DFT results

Task: estimate the SevenNet-l3i5 (machine-learned potential) result for Ge₉C in R3m, #160.
Answer: elastic tensor component C44 26.28 GPa, ν_VRH 0.329, theoretical Vickers hardness (Hv, empirical model) 3.855 GPa, polycrystalline longitudinal sound velocity 4.407 km/s, polycrystalline transverse sound velocity 2.223 km/s and Debye temperature from elastic constants 267.3 K

Task: estimate the MACE-MPA-0 (machine-learned potential) result for HfTi₂C₃ in P3m1, #156.
Answer: elastic tensor component C44 43.32 GPa, ν_VRH 0.377, polycrystalline longitudinal sound velocity 6.082 km/s, polycrystalline transverse sound velocity 2.707 km/s and Debye temperature from elastic constants 377.6 K

Q: What does MACE-MPA-0 (machine-learned potential) give for BaBePH in P3m1, #156?
A: The elastic tensor component C44 is 43.52 GPa, the ν_VRH is 0.218, the polycrystalline longitudinal sound velocity is 4.790 km/s, the polycrystalline transverse sound velocity is 2.876 km/s and the Debye temperature from elastic constants is 362.0 K.

Task: estimate the PET-OMAD-S (machine-learned potential) result for W₄ZnGeC₂ in P-6m2, #187.
Answer: elastic tensor component C44 118.2 GPa, ν_VRH 0.312, polycrystalline longitudinal sound velocity 4.803 km/s, polycrystalline transverse sound velocity 2.512 km/s and Debye temperature from elastic constants 354.4 K

Task: estimate the PET-OMAD-S (machine-learned potential) result for Cd₃Zn₂Te₅ in I-4m2, #119.
Answer: elastic tensor component C44 23.70 GPa, ν_VRH 0.321, polycrystalline longitudinal sound velocity 3.357 km/s, polycrystalline transverse sound velocity 1.723 km/s and Debye temperature from elastic constants 181.6 K

Task: estimate the LDA result for Hg₃ZnSe₄ in I-42m, #121.
Answer: elastic tensor component C44 26.44 GPa, ν_VRH 0.364, polycrystalline longitudinal sound velocity 3.302 km/s, polycrystalline transverse sound velocity 1.526 km/s and Debye temperature from elastic constants 171.9 K

Q: What does SevenNet-l3i5+D3(BJ) (machine-learned potential) give for Sr₂SF₂ in I4/mmm, #139?
A: The elastic tensor component C44 is 9.53 GPa, the largest normal-mode wavenumber at the simulation cell's Brillouin-zone center is 333.9 cm^-1, the ν_VRH is 0.338, the polycrystalline longitudinal sound velocity is 4.538 km/s, the polycrystalline transverse sound velocity is 2.243 km/s and the Debye temperature from elastic constants is 279.2 K.

Task: estimate the PET-OMat-S (machine-learned potential) result for TlSrSCl in R3m.
Answer: elastic tensor component C44 4.77 GPa, ν_VRH 0.267, polycrystalline longitudinal sound velocity 2.352 km/s, polycrystalline transverse sound velocity 1.325 km/s and Debye temperature from elastic constants 137.6 K

Q: What does PET-MAD-S 1.6 (machine-learned potential) give for LaScCuSi₂ in I-4m2, #119?
A: The elastic tensor component C44 is 41.30 GPa, the ν_VRH is 0.264, the polycrystalline longitudinal sound velocity is 5.207 km/s, the polycrystalline transverse sound velocity is 2.950 km/s and the Debye temperature from elastic constants is 360.3 K.

Q: What does PET-MAD-S 1.6 (machine-learned potential) give for Al4Sn2TeS in I-4?
A: The elastic tensor component C44 is 34.86 GPa, the ν_VRH is 0.264, the polycrystalline longitudinal sound velocity is 4.663 km/s, the polycrystalline transverse sound velocity is 2.639 km/s and the Debye temperature from elastic constants is 290.1 K.

Task: estimate the PET-MAD-S 1.6 (machine-learned potential) result for Cs2K2CdP2 in R-3m.
Answer: elastic tensor component C44 3.51 GPa, ν_VRH 0.307, polycrystalline longitudinal sound velocity 2.958 km/s, polycrystalline transverse sound velocity 1.561 km/s and Debye temperature from elastic constants 150.7 K

Task: estimate the PET-MAD-S 1.6 (machine-learned potential) result for TiVMo₆ in P4/mmm, #123.
Answer: elastic tensor component C44 65.75 GPa, ν_VRH 0.304, polycrystalline longitudinal sound velocity 5.586 km/s, polycrystalline transverse sound velocity 2.966 km/s and Debye temperature from elastic constants 396.9 K

Task: estimate the PET-OMat-S (machine-learned potential) result for PrAgGa₂Al in I-4m2, #119.
Answer: elastic tensor component C44 50.20 GPa, ν_VRH 0.258, polycrystalline longitudinal sound velocity 4.437 km/s, polycrystalline transverse sound velocity 2.534 km/s and Debye temperature from elastic constants 307.1 K

Q: What does SevenNet-0 (machine-learned potential) give for Zr₂Mo₃Al in R-3m, #166?
A: The elastic tensor component C44 is 34.85 GPa, the ν_VRH is 0.399, the polycrystalline longitudinal sound velocity is 5.316 km/s, the polycrystalline transverse sound velocity is 2.179 km/s and the Debye temperature from elastic constants is 279.1 K.

Task: estimate the r2SCAN result for Co₆ZnGaSn₄ in P6/mmm, #191 (remark: doubtful).
Answer: elastic tensor component C44 56.37 GPa, ν_VRH 0.285, polycrystalline longitudinal sound velocity 4.936 km/s, polycrystalline transverse sound velocity 2.707 km/s and Debye temperature from elastic constants 353.4 K

Q: What does PBEsol give for Sc3In3ZrSe8 in R-3m?
A: The elastic tensor component C44 is 27.24 GPa, the ν_VRH is 0.214, the polycrystalline longitudinal sound velocity is 3.797 km/s, the polycrystalline transverse sound velocity is 2.290 km/s and the Debye temperature from elastic constants is 256.9 K.